Simulation summary

| Compound | Case | Method | Remark | Quadrupole coupling C_Q of ⁶⁷Zn [MHz] | Field-gradient asymmetry η |
|---|---|---|---|---|---|
| amorphous In-Zn oxide (In:Zn = 1:5) | Zn atom (bonded to 4 O; 3.44 Å from the defect) at an O vacancy holding one H (charge +1; as H on metal; the missing O was bonded to 1 In and 3 Zn; nearest metals Zn at 2.1 Å, Zn at 2.2 Å, Zn at 2.4 Å, In at 2.4 Å and Zn at 3.1 Å) | DFT-r2SCAN | such values missed their lab check; a learned potential made the glass | 29.3 | 0.29 |